Calculated properties

[r2SCAN+U] orthorhombic Na4Fe3O8 (P212121): maximum local magnetic moment = 3.35 μB, μ_0M_s = 0.00 T, energy change from FM to the most stable non-FM ordering = -17 meV per magnetic atom
[r2SCAN+rVV10] monoclinic Bi2OCl2F2 (C2/m), (1 0 0) face: surface formation energy = 0.19 J m⁻²